When the (001) facet of TaNO (C2/m) (19.2 Å film) is calculated with optB88-vdW (remark: doubtful: it includes the strain energy of another functional's geometry), the specific surface energy is 1.28 J/m^2. When the (110) facet of MoTaN (P4/nmm) (4.3 Å film) is calculated with r²SCAN, the specific surface energy is 2.43 J/m^2.